Simulation summary

compound & space group & system & functional & lowest ω$_{opt}$(Γ) (< 0 if imaginary) [cm^-1] \\
\hline
CaMgTi2O6 & Imm2 & - & rigid-ion Morse (force field) & 81.65 \\
magnesium iodide & - & nanosheet, uniaxial ΔL/L$_{0}$ = +1.6% along the in-plane direction orthogonal to a shortest lattice vector & DFT-PBEsol & 61.54 \\